DFT results

| crystal | case | functional | remark | isotropic ¹H hyperfine coupling [MHz] | principal ¹H hyperfine value (smallest in size) [MHz] | principal ¹H hyperfine value (middle in size) [MHz] | principal ¹H hyperfine value (largest in size) [MHz] |
|---|---|---|---|---|---|---|---|
| melt-quenched amorphous InGaZnO₄ (quench rate 3 K/ps) | H atom (neighbours In at 1.77 Å (which has 3 O), Ga at 1.94 Å (4 O); nearest O at 2.30 and 2.65 Å) at an O vacancy holding one H (charge 0; as H on metal; the missing O was bonded to 3 In; nearest metals In at 2.1 Å, In at 2.1 Å, In at 2.2 Å, Zn at 2.9 Å and Ga at 3.5 Å) | r²SCAN | not checked against measurements; a learned potential made the glass; it may ionize in a larger cell; this form is never the stable one in HSE06 | 111 | 109 | 110 | 114 |